DFT results

[DD-PBE0 on HSE06 geometries] hexagonal lanthanum oxide, lanthanum vacancy (V_{La}), charge 0, spin 1/2, about C1 symmetry, nucleus: La with 8 O at 2.32 to 2.91 Å, 2.84 Å from the atom with the most spin (remark: a lower, rearranged state exists; the state is in doubt; the isotropic part lacks core polarization): ¹³⁹La isotropic hyperfine coupling constant = -15.8 MHz, ¹³⁹La dipolar hyperfine term A_dip (A∥ = A_iso + 2A_dip) = -2.63 MHz